{"formula": "Rb₂PoBr₆", "sg": "I4/m", "xc": "DFT (LDA)", "frequency of the lowest Γ-point optical mode (negative values denote imaginary frequencies) [cm-1]": 33.52}
{"formula": "ordered Sn₂.₅Ge₀.₅C₂", "sg": "Cm", "xc": "DFT (LDA)", "electronic density of states near the Fermi level (within about 0.2 eV) [states/eV per atom]": 0.071}
{"formula": "SrCuTeF", "sg": "P4/nmm", "xc": "DFT-r2SCAN", "V/N [Å^3/atom]": 20.7}
{"formula": "Te₂O₃F₂", "sg": "P1̄", "xc": "PET-MAD-S 1.6+D3(BJ) (machine-learned potential)", "V/N [Å^3/atom]": 14.1}